Computed values

Within HSE06, C4H9N (space group P21/c) is found to have a calculated Eg^dir of 5.63 eV and a calculated band gap with SOC of 5.63 eV.
La3GaSi (space group P21/m) was studied in r2SCAN, where its rigidity modulus equals 20.5 GPa, its E equals 51.7 GPa, its Poisson's ratio (μ) equals 0.26, its calculated density equals 6.08 g/cm3, its B equals 21.9 GPa and its universal elastic anisotropy index equals 10.
Within r2SCAN, FeCo3 (space group P2/m) is found to have a stiffness matrix element C44 of 81.0 GPa, a stiffness matrix element C55 of 111 GPa, a stiffness matrix element C66 of 137 GPa, a stiffness matrix element C15 of 47.1 GPa, a stiffness matrix element C25 of -33.0 GPa and a stiffness matrix element C35 of -13.3 GPa.
Within r2SCAN, antimony-121 Mössbauer spectra of Au4In3Sb3 (space group P3m1) is found to have a ⟨δ⟩ relative to InSb of -3.17 mm/s.